Computed values

| Crystal | System | Method | Remark | QCC C_Q for Zn-67 [MHz] |
|---|---|---|---|---|
| InGaZnO$_4$ in a low-density amorphous state at 5.53 g/cm³ | Zn atom (bonded to 4 O; 3.85 Å from the defect) at interstitial H (charge +1; as a hydroxyl; nearest metals In at 2.6 Å, Ga at 2.6 Å, In at 3.0 Å, Ga at 3.0 Å and Zn at 3.5 Å) | HSE06 on r2SCAN geometries | such values missed their lab check; a learned potential made the glass; includes a lasting rearrangement of the glass; the sign means little, as η is near 1 | -22.3 |